Compound  Symmetry  Case  Theory  Result
phi-AgIn2  I4/mcm, tetragonal  -3% biaxial strain in the (110) plane  r2SCAN  frequency of the lowest Γ-point optical mode (negative values denote imaginary frequencies) 44.31 cm^-1
NbP2  C2/m, monoclinic  +3.6% uniaxial strain along [010]  r2SCAN  frequency of the lowest Γ-point optical mode (negative values denote imaginary frequencies) 166.0 cm^-1
ordered Ga0.8Al0.2As  I-4, tetragonal  -  r2SCAN  frequency of the lowest Γ-point optical mode (negative values denote imaginary frequencies) 95.09 cm^-1; average κL at room temperature 32.79 W m⁻¹ K⁻¹; in-plane (⊥ c) lattice thermal conductivity at room temperature 32.62 W m⁻¹ K⁻¹; κL along the c axis at room temperature 33.13 W m⁻¹ K⁻¹; isotropic average of the lattice thermal conductivity tensor at room temperature in the absence of isotopic disorder 33.28 W m⁻¹ K⁻¹
Rh6CuNiAl4  I4/mmm  -2.25% biaxial strain in the (100) plane  PET-OMat-S (machine-learned potential)  frequency of the lowest Γ-point optical mode (negative values denote imaginary frequencies) 58.48 cm^-1
In2S3Y  P-3m1, trigonal  on the lattice of YSc2S3  r2SCAN  frequency of the lowest Γ-point optical mode (negative values denote imaginary frequencies) 101.8 cm^-1
CaIn4Sb2  R-3m  -  PET-OMAD-S (machine-learned potential)  frequency of the lowest Γ-point optical mode (negative values denote imaginary frequencies) 28.13 cm^-1
KTaO3  Pm-3m  +0.5% uniaxial strain along [110]  PBEsol  frequency of the lowest Γ-point optical mode (negative values denote imaginary frequencies) 70.74 cm^-1
Sc3Ru2Cd  P4/mmm  -  PET-OMAD-S (machine-learned potential)  frequency of the lowest Γ-point optical mode (negative values denote imaginary frequencies) 81.19 cm^-1
BGa3P4  R3m, rhombohedral  +1% uniaxial strain along [0001]  r2SCAN  frequency of the lowest Γ-point optical mode (negative values denote imaginary frequencies) 74.12 cm^-1
HgPb3S2Se2  Pmm2  -  PET-OMAD-S (machine-learned potential)  frequency of the lowest Γ-point optical mode (negative values denote imaginary frequencies) 16.00 cm^-1
PtTiZr2  P4/mmm, tetragonal  on the lattice of Zr2TiNi  PET-OMAD-S (machine-learned potential)  frequency of the lowest Γ-point optical mode (negative values denote imaginary frequencies) 118.0 cm^-1
CuAl2-type NiTa2  -  +3% biaxial strain in the (001) plane, other dimensions held  PBEsol  frequency of the lowest Γ-point optical mode (negative values denote imaginary frequencies) 65.22 cm^-1
At2Cd  R-3m, rhombohedral  at 1 GPa  optB88-vdW  frequency of the lowest Γ-point optical mode (negative values denote imaginary frequencies) 39.81 cm^-1
Hf3Se8W  P-6m2, hexagonal  on the lattice of WHf3S8  r2SCAN+rVV10  frequency of the lowest Γ-point optical mode (negative values denote imaginary frequencies) 16.93 cm^-1
zinc-blende HgSe  F-43m  +2% biaxial strain in the (110) plane  Stillinger-Weber (force field)  frequency of the lowest Γ-point optical mode (negative values denote imaginary frequencies) 210.5 cm^-1
C2N3Ta2Ti3  P3m1, trigonal  -  SevenNet-l3i5 (machine-learned potential)  frequency of the lowest Γ-point optical mode (negative values denote imaginary frequencies) 52.60 cm^-1